DFT results

InSe2 [C2/m], (001) surface
functional: r²SCAN+rVV10
E_surf: 0.1 J m⁻²

orthorhombic Cu3Al2Te5 [No. 36]
functional: DFT-r2SCAN
mean atomic volume: 27 A^3/atom